{"formula": "ordered CdSe0.25S0.75", "sg": "Amm2", "xc": "MACE-MPA-0 (machine-learned potential)", "energy of mixing from CdS and CdSe in the P42/mnm structure [meV/atom]": 5.467}